Computed values

LaLuAl2O6 (I-42m), +3% biaxial strain in the (001) plane, other dimensions held
functional: PBEsol0
calculated band gap: 6.14 eV